{"compound": "BaHgF2Cl2", "space_group": "R-3m, rhombohedral", "method": "HSE06@PBE", "calculated E_gap [eV]": 4.52}
{"compound": "Pt8GeSi7", "space_group": "Cm", "method": "RPBE", "calculated E_gap [eV]": 0.00}
{"compound": "Sn5C3Ge2", "space_group": "R3m, rhombohedral", "method": "rSCAN", "calculated E_gap [eV]": 0.00}
{"compound": "NbCu", "space_group": "R-3m, rhombohedral", "method": "GGA-PBEsol", "atomic volume [Å³ per atom]": 14.8}
{"compound": "Cr2OSCl2", "space_group": "Pmm2, orthorhombic", "system": "cell parameters taken from Cr2OSBr2", "method": "r2SCAN+rVV10", "average nearest-neighbor distance [angstrom]": 2.247, "average of the 2 shortest interatomic distances from the Cl site [angstrom]": 2.367}
{"compound": "WTi3Si4", "space_group": "Pmm2, orthorhombic", "system": "+0.5% isotropic strain within the (010) plane", "method": "GGA-PBEsol", "atomic volume [Å³ per atom]": 14.6}
{"compound": "Ag3AuI4", "space_group": "P3m1", "method": "PET-OMAD-S+D3(BJ) (machine-learned potential)", "formation energy per atom [eV per atom]": -0.29}
{"compound": "Ga3AlAs4", "space_group": "P3m1, trigonal", "system": "P = 2 GPa", "method": "GGA-PBE", "atomic volume [Å³ per atom]": 23.2}
{"compound": "PbAl2HfO6", "space_group": "I-42m", "method": "HSE06@PBE", "calculated minimum direct energy gap [eV]": 4.644}
{"compound": "dihafnium sulfide (Hf2S)", "space_group": "P63/mmc, hexagonal", "system": "-0.75% isotropic strain within the (11-20) plane", "method": "PET-MAD-S 1.6 (machine-learned potential)", "atomic volume [Å³ per atom]": 19.3}
{"compound": "LiZrNbCo", "space_group": "Pmm2, orthorhombic", "method": "GGA-PBE", "lowest q = 0 optical phonon frequency ν_opt (minus sign if imaginary) [cm⁻¹]": -35.92}
{"compound": "SnSb2Se2Te2", "space_group": "R-3m, rhombohedral", "system": "-1.6% isotropic strain within the (0001) plane", "method": "r²SCAN", "D(E) averaged from about 0.2 eV below to about 0.2 eV above EF [states/eV per atom]": 0.269, "E(ε) − E(0) [meV atom⁻¹]": 2.921, "average in-plane stress (tensile positive) [GPa]": -0.981}